{"formula": "monoclinic zirconium(IV) oxide", "sg": "P2_1/c, no. 14", "case": "Sr_Zr-Cl_O associate, charge -2, spin 1/2, on the O site with 3 Zr at a mean 2.09 Å, about C1 symmetry, nucleus: Zr with 6 O at 2.03 to 2.30 Å and 1 Cl at 2.49 Å, with the most spin", "xc": "r2SCAN on HSE06 geometries", "remark": "hardly checked against measurements for such a metal; the orbital term is left out, and may be large; the isotropic part lacks core polarization; in a test radical the isotropic part was over 25% off the all-electron value", "anisotropic component (A∥ − A_iso)/2 of the ⁹¹Zr hyperfine tensor [MHz]": 8.18}
{"formula": "α-quartz silicon(IV) oxide", "sg": "P3_221, no. 154", "case": "K_i-Zr_Si associate, charge 0, spin 1/2, about C1 symmetry, nucleus: Zr with 4 O at 1.98 to 2.03 Å, part of the defect and with the most spin", "xc": "PBEsol on HSE06 geometries", "remark": "hardly checked against measurements for such a metal; this charge is never the stable one; the orbital term is left out, and may be large; the isotropic part lacks core polarization", "anisotropic component (A∥ − A_iso)/2 of the ⁹¹Zr hyperfine tensor [MHz]": -9.05}
{"formula": "HfZrO4 (hafnium zirconate)", "sg": "Pc, no. 7", "case": "point defect Pt_Hf, polar orthorhombic phase, Hf and Zr in alternate (001) planes, charge +1, spin 1/2, about C1 symmetry, nucleus: Zr with 7 O at 2.01 to 2.38 Å, 2.38 Å from the atom with the most spin", "xc": "hybrid DFT (HSE06)", "remark": "hardly checked against measurements for such a metal; the isotropic part lacks core polarization", "anisotropic component (A∥ − A_iso)/2 of the ⁹¹Zr hyperfine tensor [MHz]": 0.29}
{"formula": "zircon (ZrSiO4)", "case": "V_Si-P_Si associate, charge 0, spin 1/2, about Cs symmetry, nucleus: Zr with 8 O at 2.11 to 2.26 Å, 2.15 Å from the atom with the most spin", "xc": "DD-PBE0 on HSE06 geometries", "remark": "the isotropic part lacks core polarization", "anisotropic component (A∥ − A_iso)/2 of the ⁹¹Zr hyperfine tensor [MHz]": -0.41}